{"compound": "IrNiCuAl3", "space_group": "P4mm, tetragonal", "method": "HSE06", "K_0 [GPa]": 176}
{"compound": "Ag2Pd3Sn2", "space_group": "R3m, rhombohedral", "method": "PET-OMAD-S (machine-learned potential)", "K_0 [GPa]": 118}
{"compound": "Zr3As", "space_group": "Pm-3n", "method": "HSE06", "K_0 [GPa]": 109}
{"compound": "CsNaZn2P2", "space_group": "P-3m1, trigonal", "method": "PET-OMat-S (machine-learned potential)", "K_0 [GPa]": 39}
{"compound": "Zr3Au2Cd", "space_group": "P4/mmm, tetragonal", "method": "PET-OMat-S (machine-learned potential)", "K_0 [GPa]": 105}
{"compound": "CSi5", "space_group": "P3m1, trigonal", "method": "PBEsol", "K_0 [GPa]": 102}
{"compound": "MgCd3S2Te2", "space_group": "Pm, monoclinic", "method": "PET-OMAD-S (machine-learned potential)", "K_0 [GPa]": 47}
{"compound": "YZrCu2Ga2", "space_group": "P-6m2, hexagonal", "method": "PET-MAD-S 1.6 (machine-learned potential)", "K_0 [GPa]": 94}